r²SCAN run on CaMg5P4 [P-3m1] finished: lowest optical phonon at the zone centre (negative if imaginary) = 88.82 cm⁻¹, mean electronic relative permittivity = 7.414, long-wavelength refractive index (mean over directions) = 2.723, birefringence (extraordinary less ordinary index) = 0.087
HSE06 run on MgLu3O [Pm-3m] finished: lowest optical phonon at the zone centre (negative if imaginary) = 101.1 cm⁻¹
r²SCAN run on Y2RuSi [Amm2] finished: lowest optical phonon at the zone centre (negative if imaginary) = 102.6 cm⁻¹
HSE06 run on Sn3InO [Pm-3m], +1% biaxial strain in the (001) plane finished: lowest optical phonon at the zone centre (negative if imaginary) = -223.8 cm⁻¹